Calculations on Sn_Si^{0} (site 2 of 7) in GeSi7C7Sn in Cm (48-atom cell) with r2SCAN yield a density of states within about 0.4 eV of the Fermi energy of 0.072 states/eV per atom.
Calculations on Co substituting for In (site 1 of 2) in InSb-IV in Cmcm (1 in 12) with PBEsol+DMFT yield a largest persistent d-electron local moment in the paramagnet of 0.149 μ_B and a max. instantaneous d moment of 1.342 μ_B.
With HSE06, we obtain for a (101) slab of Nb8Ru (about 9 Å thick ({310} on the underlying cubic axes), with Ta for the outermost Nb) a calculated Eg of 0.0 eV.
With LAK, we obtain for Ba5Se2S2Te in Cm (remark: doubtful: it includes the strain energy of another functional's geometry) a formation enthalpy of -2.3 eV atom⁻¹.